Simulation summary

## Hf₂TiO₆ (#164)
DFT (PBEsol) results
calculated electronic band gap: 1.9 eV

## TaW₆Mo (#10), biaxial ε∥ = -2%, (001) plane
DFT (PBEsol) results
D(E) averaged from about 0.2 eV below to about 0.2 eV above EF: 0.412 states/eV per atom
strain energy Es: 20.60 meV atom⁻¹
avg. in-plane stress (+ = tension): -10.90 GPa

## Cr₄AlSnC₂ (#187), +2.4% (0001) biaxial strain, out-of-plane dimension fixed
PBE+D2 results
net spin moment: 0.4 μB/atom

## Bi2FeAlO6 (R-3), +1% biaxial strain in the (0001) plane
r2SCAN meta-GGA results
highest spin moment of any atom: 4.114 μ_B